Computed values

When CdNbPt2 (P4/mmm) is calculated with hybrid DFT (HSE06), the softest optical mode frequency at q = 0 (negative if unstable) is 85.82 1/cm. When tetragonal HfTaSi (#129) is calculated with PET-OMat-S (machine-learned potential), the softest optical mode frequency at q = 0 (negative if unstable) is 95.77 1/cm.